When monoclinic Sc2Pd2Si [C2/c] is calculated with r2SCAN, the maximum ρλ over the transport axes is 35.0 ×10⁻¹⁶ Ω m².
We ran r2SCAN on Mg2RhGe [P63/mmc] and found that its maximum ρλ over the transport axes is 115 ×10⁻¹⁶ Ω m².